DFT results

compound  case  method  remark  result
wurtzite-structure AlN with 41.7% of its cation sites occupied by Sc  film orientation (0001), biaxial strain -3%, one Al28Sc20N48 SQS, switching path: uniform, via layered hexagonal  LDA  not checked against measurements  transition-state energy for polarization switching, relative to the initial polar state 314.0 meV per formula unit; energy difference between the reversed and initial states at fixed dopant positions -2.7 meV per formula unit
Ca,Mo-codoped polar orthorhombic ZrO2 (Pca2₁) with 3.12% Ca and 3.12% Mo on the cation sites  stress-free, single Zr30CaMoO64 special quasirandom structure, collective polarization reversal through the nonpolar tetragonal intermediate  r2SCAN+rVV10  not checked against measurements  transition-state energy for polarization switching, relative to the initial polar state 28.1 meV per formula unit; energy difference between the reversed and initial states at fixed dopant positions -4.3 meV per formula unit; switched charge density along c divided by two (Ps) 52.6 μC/cm2
Lu,Ta-codoped polar orthorhombic Hf0.5Zr0.5O2 (Pca2₁) with 6.25% Lu and 6.25% Ta on the cation sites  stress-free, single Hf14Zr14Lu2Ta2O64 special quasirandom structure, collective polarization reversal through the nonpolar tetragonal intermediate  HSE06 on r2SCAN+rVV10 geometries  not checked against measurements  transition-state energy for polarization switching, relative to the initial polar state 54.8 meV per formula unit
ZrO2:Ge (Pca2₁, Ge on 3.12% of cation sites)  stress-free, one SQS (Zr31GeO64), homogeneous switching, polar layers become spacers and spacers become polar  LDA  not checked against measurements  transition-state energy for polarization switching, relative to the initial polar state 26.1 meV per formula unit; energy difference between the reversed and initial states at fixed dopant positions -0.1 meV per formula unit; switched charge density along c divided by two (Ps) 52.4 μC/cm2
polar o-ZrO2 with 3.12% of the cations replaced by Ba and 1.56% of the O sites left vacant as compensation  (111) film, +2% biaxial strain, Zr31BaO63 SQS cell, homogeneous polarization switching via Pbcm with O crossing the cation planes  HSE06 on r2SCAN+rVV10 geometries  not checked against measurements  transition-state energy for polarization switching, relative to the initial polar state 167.4 meV per formula unit
Y,F-codoped polar orthorhombic ZrO2 (Pca2₁) with Y on 12.5% of cation sites and F on 6.25% of anion sites  stress-free, one SQS (Zr28Y4O60F4), homogeneous switching, polar layers become spacers and spacers become polar  HSE06 on r2SCAN+rVV10 geometries  not checked against measurements  transition-state energy for polarization switching, relative to the initial polar state 76.3 meV per formula unit
polar orthorhombic (Pca21) HfO2  (001) film at -3% biaxial strain, uniform polarization reversal with oxygen crossing the cation planes, through Pbcm  r2SCAN+rVV10  not checked against measurements  transition-state energy for polarization switching, relative to the initial polar state 155.3 meV per formula unit; switched charge density along c divided by two (Ps) 66.0 μC/cm2
wurtzite ZnO with Mg on 50% of the cation sites  stress-free, one quasi-random Zn24Mg24O48 cell, uniform polarization reversal through the layered hexagonal structure  r2SCAN+rVV10  not checked against measurements  transition-state energy for polarization switching, relative to the initial polar state 31.0 meV per formula unit; energy difference between the reversed and initial states at fixed dopant positions 0.0 meV per formula unit
polar orthorhombic (Pca21) HfO2 with Gd on 3.12% of the cation sites and Nb on 3.12% of the cation sites  stress-free, one quasi-random Hf30GdNbO64 cell, uniform polarization reversal with oxygen crossing the cation planes, through Pbcm  r²SCAN  not checked against measurements  transition-state energy for polarization switching, relative to the initial polar state 174.5 meV per formula unit; energy difference between the reversed and initial states at fixed dopant positions 0.7 meV per formula unit; switched charge density along c divided by two (Ps) 69.2 μC/cm2
polar orthorhombic (Pca21) Hf0.5Zr0.5O2 with Sb on 6.25% of the cation sites and compensating vacancies on 1.56% of the O sites  stress-free, one quasi-random Hf15Zr15Sb2O63 cell, uniform polarization reversal with oxygen crossing the cation planes, through Pbcm  HSE06 on r2SCAN+rVV10 geometries  not checked against measurements  transition-state energy for polarization switching, relative to the initial polar state 175.8 meV per formula unit
polar orthorhombic (Pca21) Hf0.5Zr0.5O2 with Y on 12.5% of the cation sites, Ti on 6.25% of the cation sites and compensating vacancies on 3.12% of the O sites  stress-free, one quasi-random Hf13Zr13Y4Ti2O62 cell, uniform polarization reversal with oxygen crossing the cation planes, through Pbcm  PBEsol  not checked against measurements  transition-state energy for polarization switching, relative to the initial polar state 140.6 meV per formula unit; energy difference between the reversed and initial states at fixed dopant positions 34.8 meV per formula unit; switched charge density along c divided by two (Ps) 70.4 μC/cm2
polar orthorhombic (Pca21) ZrO2 with Ti on 6.25% of the cation sites  (111) film at +1% biaxial strain, one quasi-random Zr30Ti2O64 cell, uniform polarization reversal through the tetragonal structure  r2SCAN+rVV10  not checked against measurements  transition-state energy for polarization switching, relative to the initial polar state 37.7 meV per formula unit; energy difference between the reversed and initial states at fixed dopant positions 5.4 meV per formula unit; switched charge density along c divided by two (Ps) 48.9 μC/cm2; spontaneous polarisation normal to the film surface, Ps,⊥ 28.3 μC/cm2
wurtzite-structure Al0.75Sc0.25N with 4.17% of its cation sites occupied by Lu  σ = 0, Al34Sc12Lu2N48 SQS (one configuration), lowest path found for P reversal of 48 f.u., no constraint on the path  r²SCAN  not checked against measurements  transition-state energy for polarization switching, relative to the initial polar state 69.0 meV per formula unit
polar orthorhombic (Pca21) ZrO2 with Mg on 3.12% of the cation sites and compensating vacancies on 1.56% of the O sites  (001) film at +2% biaxial strain, one quasi-random Zr31MgO63 cell, lowest unconstrained path found for polarization reversal in 32 formula units  LDA  not checked against measurements; the path passes a structure below both polar states; its saddle is one of uniform reversal  transition-state energy for polarization switching, relative to the initial polar state 23.5 meV per formula unit
HfO2:Zr (Pca2₁, Zr on 25% of cation sites)  stress-free, one SQS (Hf24Zr8O64), homogeneous switching, polar layers become spacers and spacers become polar  PBEsol  not checked against measurements; another path to the same state is lower  transition-state energy for polarization switching, relative to the initial polar state 93.5 meV per formula unit
wurtzite Al0.67Sc0.33N with La on 16.7% of the cation sites  (0001) film at +1% biaxial strain, one quasi-random Al24Sc16La8N48 cell, uniform polarization reversal through the layered hexagonal structure  PBEsol  not checked against measurements  transition-state energy for polarization switching, relative to the initial polar state 177.7 meV per formula unit; energy difference between the reversed and initial states at fixed dopant positions 4.0 meV per formula unit; switched charge density along c divided by two (Ps) 87.2 μC/cm2